DFT results

HCl adsorbed on clean Ge(100)-p(2×2) with tilted dimers, 6.3 molecules nm⁻², removal of one surface atom as GeH2Cl(g), 1.28 nm² cell; rev-vdW-DF2//r2SCAN+rVV10 (remark: not checked against measurements; a rebuilt layer, which a real surface needn't reach; an upper bound); lowest removal energy found among the sites, with any ligands supplied by the surface: 2.62 eV
O-covered cubic TaN(100) at a coverage of 10.4 O atoms/nm², starting from the clean surface, removal of one surface atom as Ta(g), 0.77 nm² cell; RPBE//r2SCAN+rVV10 (remark: not checked against measurements; a lower structure may exist; a rebuilt layer, which a real surface needn't reach; an upper bound; r2SCAN+rVV10's magnetism here may be an artefact; the slab may be too thin; the starting surface has a lower form); lowest removal energy found among the sites, with any ligands supplied by the surface: 8.79 eV
initially bare NiSi(010) surface (Pnma, shortest axis b) at an adsorbed O coverage of 7.1 nm⁻², removal of one surface atom as SiO(g), 1.13 nm² cell; RPBE//r2SCAN+rVV10 (remark: not checked against measurements; a rebuilt layer, which a real surface needn't reach; an upper bound; the starting surface has a lower form); lowest removal energy found among the sites, with any ligands supplied by the surface: 3.33 eV
reconstructed hydroxylated hexagonal La2O3(0001) with OH groups after adsorption of 6.7 HF/nm², removal of one surface atom as H2O(g), 1.20 nm² cell; r2SCAN+rVV10 (remark: not checked against measurements; a rebuilt layer, which a real surface needn't reach; an upper bound); lowest removal energy found among the sites, with any ligands supplied by the surface: 1.08 eV